Crystal, Case, Method, Remark, Thermodynamic transition level ε(+4/+3) relative to the valence band maximum of amorphous In₃GaZn₂O₈ [eV], Thermodynamic transition level ε(+3/+2) relative to the valence band maximum of amorphous In₃GaZn₂O₈ [eV], Thermodynamic transition level ε(+1/0) relative to the valence band maximum of amorphous In₃GaZn₂O₈ [eV]
N_O near the a-Al₂O₃/a-In₃GaZn₂O₈ interface, "2.4 Å from interface 1 in a-In₃GaZn₂O₈, coordinated by 2 Ga and 1 Zn", DFT-r2SCAN, one site in one model; a metastable level in HSE06; the glass itself may hold the carrier; includes a wider rearrangement of the stack; not converged with the cell's size; the same calculation in HSE06 missed its lab check, 0.86, 1.07, 0.38